Calculated properties

Formula & Space group & Functional & Result & experiment \\
\hline
C$_{3}$H$_{6}$P$_{2}$O$_{3}$ & #31 & r2SCAN+D4 & crystal density 1.68 g/cm^3; formation energy with respect to competing phases 326 meV atom⁻¹ & - \\
cerium iridium boride Ce$_{2}$Ir$_{5}$B$_{2}$ & #166 & DFT (r2SCAN) & crystal density 15.32 g/cm^3; formation energy with respect to competing phases -22 meV atom⁻¹; E$_{coh}$ per atom 7.03 eV/atom; electronic density of states at the Fermi level N(E$_{F}$) 0.57 per eV per atom & - \\
MgAu4Sn5 & C2/m & DFT (r2SCAN) & crystal density 9.92 g/cm^3; formation energy with respect to competing phases 20 meV atom⁻¹; E$_{coh}$ per atom 3.37 eV/atom; electronic density of states at the Fermi level N(E$_{F}$) 0.31 per eV per atom & - \\
Be2TiN2 & P63/mmc & DFT (PBE) & crystal density 4.08 g/cm^3; formation energy with respect to competing phases 82 meV atom⁻¹; E$_{coh}$ per atom 5.80 eV/atom & - \\
Gd$_{2}$Co$_{2}$Ru$_{3}$Ga$_{9}$ intermetallic & #139 & DFT (r2SCAN) & crystal density 9.04 g/cm^3; E$_{coh}$ per atom 4.29 eV/atom; electronic density of states at the Fermi level N(E$_{F}$) 0.328 per eV per atom & - \\
rocksalt SnSe & #225 & DFT (PBE) & crystal density 5.90 g/cm^3; formation energy with respect to competing phases -122 meV atom⁻¹; E$_{coh}$ per atom 3.33 eV/atom; electronic density of states at the Fermi level N(E$_{F}$) 0.01 per eV per atom & SnSe (Pnma): cohesive energy 619 kJ/mol, or 3.21 eV per atom (heats of formation); SnSe (orthorhombic, Pnma): density 6.18 g/cm³ \\
lithium titanium oxide LiTi$_{2}$O$_{4}$ & #74 & r2SCAN+U & crystal density 3.68 g/cm^3; formation energy with respect to competing phases -1 meV atom⁻¹ & - \\
AlB2-type ZrB$_{2}$ & #191 & DFT (PBE) & crystal density 6.07 g/cm^3; E$_{coh}$ per atom 7.25 eV/atom; electronic density of states at the Fermi level N(E$_{F}$) 0.10 per eV per atom & density 6.12 g/cm³ (hexagonal), cohesive energy 7.11 eV per atom (hexagonal, atomization energy from thermochemical data at 298 K) \\